HSE06 run on Ge3I4Br2 [Fdd2] finished: computed least direct gap = 2.84 eV
r2SCAN run on K4B9C14N5 [R3] finished: density = 1.94 g/cm³, energy above competing phases = 34 meV/atom, cohesive energy = 6.46 eV/atom